* dried amorphous SiO2, with strained, exposed Si and 1.4 free OH per nm², N atom (bonded to 2 C, and to Si of the surface) of intact adsorbed imidazole, coverage 0.69 per nm²: r2SCAN ΔSCF on r2SCAN+rVV10 geometries (remark: its lab check passed, but had no case like this; one small patch, and a learned potential made the glass; the surface is metastable, as it has a lower form) N 1s XPS binding energy referred to the vacuum level of the surface before adsorption and calibrated to a single measured peak 407.02 eV
* amorphous Si3N4 with areal densities of 4.3 × 10¹⁴ NH2/cm² and 4.3 × 10¹⁴ NH/cm², surface N atom (bonded to 2 Si, and to Hf of the adsorbate; accepting an H bond from N; 1.5 Å below the adsorbate-free surface's top heavy atom) beside reacted HfBr4 (split into Br3Hf (on N) and Br (on Si)), adsorbed at an areal density of 0.86/nm²: HSE06 ΔSCF on r2SCAN+rVV10 geometries (remark: its lab check passed, but had no case like this; one small patch, and a learned potential made the glass; the surface is metastable, as it has a lower form; other products may be lower) N 1s XPS binding energy referred to the vacuum level of the surface before adsorption and calibrated to a single measured peak 400.92 eV, XPS chemical shift of N 1s from the substrate component -0.15 eV